Computed values

DFT (PBE) gives ordered MoSe$_{1.5}$Te$_{0.5}$ (Pmc2$_1$) a hole mass (harmonic mean over directions) of 1.080 m_e.
DFT-LDA predicts that a 2D slab of Janus SnSSe (1 layer) has a hole mass (harmonic mean over directions) of 0.347 m_e.
DFT-LDA predicts that ordered MgSe$_{0.75}$Te$_{0.25}$ (Cm) (remark: doubtful) has a hole mass (harmonic mean over directions) of 0.680 m_e.
DFT (PBEsol) predicts that γ-P3N5 (Imm2) (remark: doubtful) has a hole mass (harmonic mean over directions) of 1.002 m_e.
GLLB-SC gives Cd$_3$SSe$_2$ (Cmc2$_1$) a hole mass (harmonic mean over directions) of 0.342 m_e.
DFT-LDA gives K$_2$SiO$_3$ (Cmcm) (remark: doubtful) a hole mass (harmonic mean over directions) of 1.516 m_e.
WC gives Ga3Al3As3Sb2P (P31m) a hole mass (harmonic mean over directions) of 0.176 m_e and an energy of mixing from GaAlAsSb and GaAlAsP in the P3m1 structure of -5.457 meV/atom.
DFT (PBE) predicts that SrHBr (P4/nmm) has a hole mass (harmonic mean over directions) of 0.766 m_e.
DFT-LDA predicts that a 2D slab of ZrSn$_2$S$_6$ (C2/m) (1 layer) has a hole mass (harmonic mean over directions) of 0.312 m_e.
rev-vdW-DF2 gives a 2D slab of BiSbSeTe$_2$ (C2/m) (2 layers) a hole mass (harmonic mean over directions) of 0.239 m_e.
DFT-LDA gives NaLiTaNbS6 (R3) a hole mass (harmonic mean over directions) of 1.027 m_e.
r2SCAN meta-GGA predicts that Mg3SiGe2N3P3 (P31m) has a hole mass (harmonic mean over directions) of 0.375 m_e.